compound & case & functional & remark & result \\
\hline
amorphous InGaZnO4 & O atom (neighbours Ga at 1.99 Å (which has 5 O), In at 2.12 Å (6 O), In at 2.19 Å (6 O), In at 2.19 Å (6 O)), defect-free, quenched sample 6, 1 eV broadening, energy scale calibrated to ZnO's measured peak & LAK with a full core hole on r2SCAN geometries & such values missed their lab check; a learned potential made the glass & onset of the O K-edge absorption (where the cross-section reaches 0.25 Mb) 532.31 eV; centroid of the O K-edge absorption (over 528 to 548 eV) 538.64 eV; peak energy of the O K-edge absorption (1st of 3 peaks) 534.3 eV; peak energy of the O K-edge absorption (2nd of 3 peaks) 538.0 eV; peak energy of the O K-edge absorption (3rd of 3 peaks) 540.1 eV \\
amorphous Al2O3 film surface with an areal OH density of 7.2/nm² & reaction O-H* + MoO2Cl2 → O-MoO2Cl* + HCl at a full inhibitor layer of acetylacetone (enol) (bound by Hacac + OH* → C5H7O2* + H2O; 3.6 per nm²), less one molecule per cell,, 1.11 nm² cell, gas at 10 Pa & transition-state theory on r2SCAN+rVV10 & not checked against measurements; from a constrained structure, not a true saddle; one patch of a glass that a learned potential made; the slab has a lower form; the top may be a constrained point on the way into the layer; with estimated vibrations & Arrhenius activation energy of the reaction from the adsorbed state (400 °C) 0.26 eV; log10 of the prefactor of the reaction from the adsorbed state in s⁻¹ (400 °C) 12.4; log10 of the rate constant of the reaction from the adsorbed state in s⁻¹ (400 °C) 10.4; log10 of the reverse rate constant in s⁻¹ (400 °C) 6.4; log10 of the reaction probability per collision (400 °C) -4.2 \\